Cu$_{6}$MgAl (P-6m2) by rMS-RPBEl (remark: doubtful) → average DOS within approximately ±0.2 eV of the Fermi level 0.331 states/eV per atom